Calculated properties

diamond cubic elemental silicon (Fd-3m), Ga_Si-Te_Si associate, in its lowest form at each charge
functional: r2SCAN
lowest principal value of the elastic dipole tensor for q = +1, E_F = E_VBM (positive = expansive): 9.2 eV
median eigenvalue of P_ij for q = +1 and E_F = E_v (positive = lattice expansion): 9.8 eV
largest elastic dipole eigenvalue at charge +1, Fermi energy at the valence-band maximum (positive if the lattice expands): 9.8 eV

gaseous IrOF3, name: trifluorooxoiridium
functional: G0W0@ωB97X-D3(BJ)//ωB97X-D3(BJ)
remark: not checked against measurements
binding energy of the occupied level numbered 1 from the HOMO, degenerate sets counted once: 11.7 eV
binding energy of the occupied level numbered 2 from the HOMO, degenerate sets counted once: 12.1 eV
binding energy of the occupied level numbered 3 from the HOMO, degenerate sets counted once: 14.4 eV
binding energy of the occupied level numbered 4 from the HOMO, degenerate sets counted once: 15.0 eV
binding energy of the occupied level numbered 5 from the HOMO, degenerate sets counted once: 15.6 eV
binding energy of the occupied level numbered 6 from the HOMO, degenerate sets counted once: 15.8 eV

isolated Co adatom on Cu(100) with 25% Pd in the top layer
functional: r2SCAN+rVV10
remark: this method missed its lab check on metal adatoms; the added element's arrangement is assumed
adatom adsorption energy E_ads (gas-phase atom as zero, negative if bound): -3.432 eV

OsAl (Pm-3m), nickel impurity atoms dissolved, rich limits set by the pure elements or spontaneous vacancies, ignoring other compounds
functional: r2SCAN
remark: this method missed its lab check; this route is in doubt
activation energy for Os-vacancy-mediated diffusion at equilibrium under Os-rich conditions, referenced to the most stable site: 4.33 eV
activation energy for Al-vacancy-mediated diffusion at equilibrium under Os-rich conditions, referenced to the most stable site: 7.29 eV
activation energy for Os-vacancy-mediated diffusion at equilibrium under Al-rich conditions, referenced to the most stable site: 3.45 eV
activation energy for Al-vacancy-mediated diffusion at equilibrium under Al-rich conditions, referenced to the most stable site: 9.94 eV

zircon-type hafnium(IV) silicate, Mn_Hf center, charge +1, spin 2, about Cs symmetry, nucleus: O with 1 Si at 1.64 Å, 1 Mn at 1.89 Å and 1 Hf at 2.19 Å, 1.89 Å from the atom with the most spin, mean of 2 alike
functional: DD-PBE0 on HSE06 geometries
remark: the ground state is unsure
¹⁷O Fermi contact term: 1.52 MHz
A_dip(¹⁷O) (A∥ = A_iso + 2A_dip): 4.36 MHz
spin-up minus spin-down electron count in the atom's Voronoi cell: -0.069 electrons

gaseous MgCpCl, name: chloro(cyclopentadienyl)magnesium
functional: ωB97X-D3(BJ)
vibrational zero-point energy: 2.335 eV

AlN (P63mc) with O on 1.39% of the N sites (6.7×10²⁰ cm⁻³), periodic array of neutral dopants, at the undoped r2SCAN lattice, no spin-orbit coupling
functional: TASK on r2SCAN geometries
remark: not checked against measurements; one dopant per cell can't show mixed charge states
number of free electrons per dopant atom: 1

the aqueous oxidation of the Si-B bond of SiH2(OH)-BH3⁻ (a cluster model of boron-doped silicon) by H2O2 with F⁻, 3 further explicit waters, etchant at 1 mol/L, its parts already together, one-step oxidation
functional: B3LYP-D4/C-PCM
remark: this method missed its lab check; continuum solvation is poor at so high a charge
Gibbs free energy increase at 25 °C between the two points that define the ωB97M-V barrier: 128.4 kJ mol⁻¹

Si-Si bond-cleavage reaction of Si(NH2)3-SiH3 with OH⁻ in aqueous medium (Si-rich silicon nitride cluster model), 3 further explicit waters, etchant at 1 mol/L, associative path
functional: r2SCAN-D4/SMD//B3LYP-D4
remark: this method missed its lab check
ΔG‡ at 25 °C (maximum rise in G from the reactants or any prior minimum): 55.0 kJ mol⁻¹
log₁₀(k_TST/s⁻¹) per bond (25 °C, [etchant] = 1 M): 3.2

(V_O + H) complex near the interface of a HfO2/SiO2 stack on a Si(001) substrate (model 2), 2.6 Å into the amorphous SiO2 from interface 1, the upper (001) face of Si against SiO2
functional: r2SCAN
remark: one site in one model; the same calculation in HSE06 missed its lab check
E(0/-1) − E_V, with E_V of Si: 0.72 eV

the aqueous conversion of [Sn(NO3)(OH)(H2O)] (roughly pyramidal, with the ion at the apex, singlet, ligand bound by 2 O) to [Sn(NO3)(OH)(H2O)3] (square pyramidal, singlet, ligand bound by 1 O), balanced by liquid water; ligand, in any protonation state: nitrate
functional: LC-ωPBE-D3(BJ)/SMD//B3LYP-D4 with no outer waters
remark: not checked against measurements
ΔG°(25 °C): 25.7 kJ mol⁻¹

adsorbate-free Ta(110), N atom (in N2; bonded to N, and to 3 Ta of the surface; one of 2 alike) of reacted N2O (split into N2 (on Ta) and O (on Ta)), coverage 0.81 per nm²
functional: PBEsol ΔSCF on r2SCAN+rVV10 geometries
remark: not checked against measurements; other products may be lower
N 1s XPS BE shift (ref. N bonded to N in N2O gas, adsorbate-free surface WF added): -5.27 eV

molybdenum (Mo) (Im-3m), V randomly substituted for Mo, 6.0 per 100 lattice sites
functional: PBEsol
typical V–V nearest-neighbor distance: 3.17 Å
typical separation of V from its nearest Mo neighbour: 2.66 Å
typical Mo–Mo nearest-neighbor distance: 2.68 Å

ordered Hf0.5Zr0.5O2 (Pc), Al_Zr center, net spin 2 μB at charge +1 and 1 μB at charge 0
functional: r2SCAN
remark: the same atoms are lower as another defect; one charge would lose its carrier to a band; such energies were too low in their lab check
vertical PL energy, conduction band electron captured by the defect at q = +1: 3.60 eV

ferroelectric orthorhombic hafnium(IV) oxide, Ti_Hf-Zr_Hf associate, charge +1, spin 1/2, about C1 symmetry, nucleus: O with 1 Ti at 1.88 Å, 1 Hf at 2.22 Å and 1 Zr at 2.51 Å, 2.3 Å from the atom with the most spin
functional: r2SCAN on HSE06 geometries
remark: a lower, rearranged state exists; the electron may be partly the host's own
¹⁷O NQCC: -4.95 MHz
spin-up minus spin-down electron count in the atom's Voronoi cell: 0.341 electrons

wurtzite AlN with Ca on 16.7% of the cation sites and Hf on 16.7% of the cation sites, (0001) film at +3% biaxial strain, one quasi-random Al32Ca8Hf8N48 cell, uniform polarization reversal through the layered hexagonal structure
functional: r2SCAN
remark: not checked against measurements
activation barrier for ferroelectric switching: 160.6 meV per formula unit
energy of the switched state relative to the initial state, with the dopant sites unchanged: -16.0 meV per formula unit
spontaneous polarisation along c, taken as half the switched charge: 95.5 μC cm⁻²

the gas-phase dissociative ionization e⁻ + YCp2(SiH3) → YCp(SiH3) + Cp⁺ + 2 e⁻
functional: r2SCAN-D4//ωB97X-D3(BJ)
remark: not checked against measurements
0 K thermochemical threshold energy: 12.71 eV

iridium (Ir) (Fm-3m), randomly distributed substitutional In on Ir sites, 12.0 per 100 lattice sites
functional: r2SCAN on PBEsol geometries
Fermi-level DOS per atom: 0.85 states/(eV atom)

Ca5Hf4O13 (Cmc21)
functional: PBEsol
remark: not checked against measurements
static dielectric constant (at 0 K): 25

a shorted capacitor of wurtzite Zn0.67Mg0.33O (0001) between Zr-ended ZrB2(0001) electrodes, 8 cation planes thick, ordered alloy with zigzag chains of the rarer cation, AlB2-type ZrB2 strained to fit the film, single domain
functional: PBEsol with a finer k-mesh on r2SCAN+rVV10 geometries
remark: the same calculation in r2SCAN+rVV10 missed its lab check; an interface reacted; sensitive to the k-mesh; carriers spilled into the film in r2SCAN+rVV10, so barriers and fields reflect a pinned band edge, not the interface; includes any change in the interface's bonding
electron barrier change ΔΦ_n upon polarization switching (away from the electrode minus toward it): -0.46 eV

h-BN (P63/mmc), Al on B's site next to C on B's site, at the measured lattice, charge 0, spin 1/2, about C1 symmetry, nucleus: B with 3 N at 1.45 Å, 2.48 Å from the atom with the most spin
functional: HSE06
remark: in a test radical the isotropic part was over 25% off the all-electron value
¹¹B Fermi contact term A_iso: 1.79 MHz
b(¹¹B) (A∥ = a + 2b): 1.55 MHz

gaseous SeMe(NEt2), name: (diethylamido)(methyl)selenium
functional: ωB97M-V without VV10//ωB97X-D3(BJ)
remark: not checked against measurements
rotationally averaged electronic polarisability in the static limit: 15.0 Å3

amorphous InGaZnO4 with no adsorbates, band of the antisymmetric deformation of CH3 bonded to Ga (mixed with the antisymmetric deformation of CH3 bonded to Al; 2 modes per cell) at the reacting site before the step AlMe2* → AlMe* + Me* (earlier: AlMe3 monomer dissociates at its bond to Me), 1.2 nm² cell
functional: PBEsol
remark: not checked against measurements; one small patch, and a learned potential made the glass
integrated IR absorption intensity per cell, polarised along the surface normal: 0.4 km/mol

copper dialuminide (CuAl2) (I4/mcm), (100) face, C16 structure, 18.0 Å slab, relaxed in the 1×1 cell, a cut that shares one atomic plane's atoms between the two sides, with Al outermost on both sides, on one of the slab's two faces, for the Al atom 1.58 Å below the outermost atom
functional: r2SCAN
z − z_bulk (z along the outward surface normal): -0.01 Å
in-plane displacement from the bulk position: 0.06 Å
q_Bader: 1.22 e
shortest aluminum-copper distance: 2.475 Å